Computed values

Q: What does HSE06 ΔSCF on r2SCAN geometries give for Sn on Si's site in beta-Si3N4 in P63/m (charge 0, atom: N with 3 Si at 1.75 to 1.76 Å, 3.0 Å from the defect) (remark: such values missed their lab check)?
A: The N 1s BE shift referenced to the same crystallographic site in the pristine host is 0.25 eV and the ΔE_B(N 1s) relative to the perfect-crystal N site average is 0.35 eV.

Task: estimate the PBEsol ΔSCF on r2SCAN+rVV10 geometries result for an N atom (in C16H41N4Nb; bonded to 2 C and Nb) of reacted Nb(NtBu)(NEt2)3 (turned into C16H41N4Nb (with H2 from the slab, on O)) on hydroxylated α-cristobalite SiO2(101) (single silanols, 4.9 OH/nm²) (coverage 0.61 per nm²) (remark: not checked against measurements; other products may be lower).
Answer: core-level N 1s binding-energy shift (relative to N bonded to 2 C and Nb in gaseous Nb(NtBu)(NEt2)3) 1.23 eV